| formula | case | functional | remark | binding energy Eb of the zinc 2p3/2 level with respect to the vacuum level of the surface without adsorbates (calibrated to one measured line) [eV] |
|---|---|---|---|---|
| hydroxylated w-ZnO(0001) with a bridging OH coverage of 5.6 nm⁻² | surface Zn atom (bonded to 5 O; 1.2 Å below the adsorbate-free surface's top heavy atom; one of 2 alike) beside reacted EtSH (split into C2H5S (on Zn) and H (on O)), surface concentration Γ = 0.92 nm⁻² | PBEsol ΔSCF on r²SCAN+rVV10 geometries | its lab check passed, but had no case like this; the slab has an unscreened polarization field; the slab's own field lowers the top's lines by roughly 0.2 eV against the substrate's; its calibration, in a metal, may not carry over; other products may be lower | 1024.21 |
| bare amorphous InGaZnO4 | surface Zn atom (bonded to 3 O, and to I of the adsorbate; 0.9 Å below the adsorbate-free surface's top heavy atom; one of 3 alike) beside reacted SiH2I2 (split into H2ISi (on O) and I (on Zn)), coverage 0.86 per nm² | r²SCAN ΔSCF on r²SCAN+rVV10 geometries | its lab check passed, but had no case like this; one small patch, and a learned potential made the glass; its calibration, in a metal, may not carry over; other products may be lower | 1027.97 |